Computed values

| Crystal | System | Theory | Cell volume per cation [Å3] |
|---|---|---|---|
| non-polar orthorhombic (Pbcn) HfO2 with La on 6.25% of the cation sites, compensating vacancies on 1.56% of the O sites and uncompensated vacancies on 1.56% of the O sites | stress-free, one quasi-random Hf30La2O62 cell | r2SCAN+rVV10 | 36.67 |